{"compound": "formation of adsorbed EtCp and SiH3 from adsorbed cyclo[C(CH2CH3)(SiH3)CHCHCHCH] on nickel-terminated delta-Ni2Si(100) (axis convention b < a < c)", "method": "optB88-vdW//rev-vdW-DF2", "remark": "not checked against measurements", "reaction energy for separately adsorbed reactants and products [eV]": -0.55}
{"compound": "gaseous Ni(O2CH)", "system": "name: (formato)nickel", "method": "ωB97M-V//ωB97X-D3(BJ)", "remark": "a ground state's spin is unsure", "nickel 4s content of the orbital containing the added electron in the relaxed negative ion [%]": 72, "oxygen 2p content of the orbital containing the added electron in the relaxed negative ion [%]": 6, "fraction of the relaxed anion's excess-electron orbital outside the occupied free-atom shells [%]": 18, "root-mean-square radius of the excess electron's orbital at the optimized anion geometry [Å]": 2.1}
{"compound": "non-crystalline SiO2 with 4.1 surface OH groups per square nanometer", "system": "reaction O-H* + HfCpCl3 → O-HfCl3* + CpH (HfCpCl3 = trichloro(cyclopentadienyl)hafnium) at a full inhibitor layer of bis(dimethylamino)dimethylsilane (bound by SiMe2(NMe2)2 + H* → SiC4H12N* + C2H7N; 2.1 per nm²), slab cell with a surface area of 1.45 nm²", "method": "r2SCAN+rVV10", "remark": "not checked against measurements; one patch of a glass that a learned potential made; the slab has a lower form", "ΔE, separated reactants → adsorbed products [eV]": 0.21}
{"compound": "TiN", "space_group": "Fm-3m", "system": "Ti vacancy at the coherent twin boundary through the cations on (111)", "method": "r2SCAN", "relaxation volume at a bulk-like site far from the fault plane [Å^3]": -3.1}
{"compound": "Ba2TiO4 in the Ruddlesden-Popper structure", "system": "stress-free, space group Cmcm", "method": "PBEsol", "remark": "not checked against measurements; functionals give different space groups", "lowest zone-center optical phonon frequency of the 28-atom cell without LO-TO splitting [cm-1]": 49, "highest long-wavelength optical phonon frequency (28-atom cell, no longitudinal-transverse splitting) [cm-1]": 728}
{"compound": "clean W(110) surface", "system": "F atom (bonded to 3 W of the surface; one of 2 alike) of reacted NF3 (split into N (on W) and 3 × F (on W)), adsorbate coverage of 0.88 per nm²", "method": "RPBE ΔSCF on r2SCAN+rVV10 geometries", "remark": "not checked against measurements; other products may be lower", "F 1s BE shift (after adding the work function of the surface without adsorbates, reference: F attached to N in NF3 vapor) [eV]": -4.93}
{"compound": "amorphous In-Ga-Zn-O (In:Ga:Zn = 5:1:6)", "system": "O atom (bonded to 1 Ga and 2 Zn; 3.42 Å from the defect) at an O vacancy (charge +2; the missing O was bonded to 3 In and 1 Zn; nearest metals In at 2.4 Å, In at 2.5 Å, Zn at 2.7 Å, In at 2.9 Å and Zn at 3.1 Å)", "method": "LAK on r2SCAN geometries", "remark": "such values missed their lab check; a learned potential made the glass", "¹⁷O C_Q [MHz]": 3.44}
{"compound": "ZnInGaO4", "space_group": "#160", "system": "Hf(In), ordered model, q = +1", "method": "r2SCAN", "Hf self-force constant along the softest principal axis [eV/Å²]": 11.8, "intermediate principal on-site spring constant k_mid of hafnium [eV/Å²]": 22.6, "on-site IFC of Hf (stiffest axis) [eV/Å²]": 22.6}
{"compound": "the asymmetric 35.4° grain boundary (1 -4 1)/(-11 -4 5) (Σ27) in CsCl-type RuAl", "method": "PBEsol + Landauer transport", "remark": "the same calculation in r2SCAN missed its lab check on pure metals' clean boundaries; a form of nearly equal energy has another resistance", "specific resistance [fΩ m²]": 1.56, "average reflection probability R for electrons incident from the (1 -4 1) grain [%]": 67.2, "average reflection probability R for electrons incident from the (-11 -4 5) grain [%]": 68.1, "areal Landauer conductance [×10¹⁵ S/m²]": 0.4326}
{"compound": "beta-Si3N4", "space_group": "P63/m", "system": "P on N's site, charge -1, spin 1/2, on the N site with 3 Si at a mean 1.74 Å, about C1 symmetry, nucleus: Si with 4 N at 1.71 to 1.73 Å, 4.77 Å from the atom with the most spin", "method": "r2SCAN on HSE06 geometries", "remark": "this charge is never the stable one", "integrated spin magnetization in the atom's Voronoi volume [electrons]": 0.019}
{"compound": "polar o-Hf0.5Zr0.5O2 with 6.25% of the cations replaced by Sc and 1.56% of the O sites left vacant as compensation", "system": "coherent with the (111) plane of the polar phase at -1% biaxial strain, in its own most stable orientation, one SQS supercell (Hf15Zr15Sc2O63)", "method": "r2SCAN+rVV10", "remark": "not checked against measurements", "pseudocubic lattice parameter, shortest axis [Å]": 5.028, "intermediate pseudo-cubic cell parameter [Å]": 5.058, "largest of the three pseudocubic cell lengths [Å]": 5.215}
{"compound": "reaction TiCpCl3* + Al* → TiCpCl2* + AlCl* on Al-terminated Al3Ti(110)", "method": "harmonic transition-state theory on r2SCAN+rVV10//rev-vdW-DF2", "remark": "the same calculation in rev-vdW-DF2 missed its lab check on barriers; may include the slab's own magnetism; a lower path, on which other bonds change too, may exist; a lower minimum lies just before the saddle", "200 °C forward rate constant per site at unit coverages, log10(k/s⁻¹)": 5.8, "300 °C forward rate constant per site at unit coverages, log10(k/s⁻¹)": 6.9, "400 °C forward rate constant per site at unit coverages, log10(k/s⁻¹)": 7.6}
{"compound": "monoclinic HfO2", "system": "Ta(i), charge -2, spin 1/2, about C1 symmetry, nucleus: Hf with 7 O at 2.11 to 2.27 Å, 3.23 Å from the atom with the most spin", "method": "HSE06", "remark": "hardly checked against measurements for such a metal; this charge is never the stable one; the orbital term is left out, and may be large; the isotropic part lacks core polarization", "A_iso(¹⁷⁷Hf) [MHz]": 1.47, "dipolar ¹⁷⁷Hf hyperfine coupling constant T (A∥ = a_iso + 2T) [MHz]": 4.06}
{"compound": "aqueous conversion of [Ti(NH3)(OH)4] (trigonal bipyramidal, singlet) to [Ti(NH3)(OH)4(H2O)] (octahedral, singlet)", "system": "equation balanced using liquid H2O", "method": "LC-ωPBE-D3(BJ)/SMD//B3LYP-D4 with no outer waters", "remark": "not checked against measurements", "standard Gibbs free energy change at 25 °C [kJ/mol]": 16.5}
{"compound": "the reaction CH3C(O)O* → CH2C(O)O* + H* on Mo(321)", "method": "RPBE//rev-vdW-DF2", "remark": "not checked against measurements", "reaction energy for separately adsorbed reactants and products [eV]": 0.30}
{"compound": "amorphous In-Ga-Zn-O (In:Ga:Zn = 5:1:3)", "system": "O atom (bonded to 3 In and 1 Ga; 3.43 Å from the defect) at an O vacancy (charge 0; the missing O was bonded to 2 In, 1 Ga and 1 Zn; nearest metals Ga at 1.7 Å, Zn at 1.7 Å, In at 2.5 Å, In at 3.0 Å and Ga at 3.5 Å)", "method": "LAK on r2SCAN geometries", "remark": "such values missed their lab check; a learned potential made the glass", "¹⁷O C_Q [MHz]": 2.13}